{"compound": "SrCu2As2", "space_group": "P4/nmm", "method": "r2SCAN", "volumetric mass density [g/cc]": 6.51, "signed distance to the hull of all other phases (positive above) [meV/atom]": -18, "cohesive energy Ec [eV/atom]": 3.67, "DOS at the Fermi level [per eV per atom]": 0.33}
{"compound": "NiPd2Zn4Ga", "space_group": "I4/mcm, tetragonal", "method": "a learned potential, quasi-harmonic to first order, on a structure that the potential relaxed and DFT didn't", "αL (directional avg., 300 K, ML potential) [ppm/°C]": 15.1, "average Grüneisen parameter at room temperature from a machine-learning potential": 2.01, "MLIP-predicted isochoric thermal pressure coefficient at room temperature [MPa/K]": 5.64, "MLIP-predicted coefficient of thermal expansion αa at room temperature [ppm/°C]": 10.9, "αb (300 K, MLIP) [ppm/°C]": 10.9, "αc (300 K, MLIP) [ppm/°C]": 23.4}